According to DFT-HSE06, a Ge_C-v_C pair in cubic diamond (carbon) (charge +1, spin 1/2, about C2h symmetry, nucleus: C with 3 C at 1.51 to 1.53 Å and 1 Ge at 2.02 Å, with the most spin, mean of 2 alike) has a principal ¹³C hyperfine coupling constant of smallest magnitude of 58.3 MHz, an intermediate-magnitude principal value of the ¹³C hyperfine tensor of 59.1 MHz, a principal ¹³C hyperfine coupling constant of largest magnitude of 139 MHz and a core contribution to A_iso(¹³C) of -30.3 MHz.
According to DFT-HSE06, the point defect Mo_Si in 4H-silicon carbide (4H polytype, charge -1, spin 3/2, on the quasi-cubic site of Si, about Cs symmetry, nucleus: C with 3 Si at 1.85 Å and 1 Mo at 2.09 Å, 2.09 Å from the atom with the most spin) has a principal ¹³C hyperfine coupling constant of smallest magnitude of -10.5 MHz, an intermediate-magnitude principal value of the ¹³C hyperfine tensor of -12.1 MHz, a principal ¹³C hyperfine coupling constant of largest magnitude of -12.5 MHz and a core contribution to A_iso(¹³C) of 0.61 MHz.